gaseous BH3(NH3), name: amminetrihydridoboron by G0W0@ωB97X-D3(BJ)//ωB97X-D3(BJ) (remark: not checked against measurements) => electron binding energy of occupied level 5, numbered downward from the highest with degenerate levels taken together 30.2 eV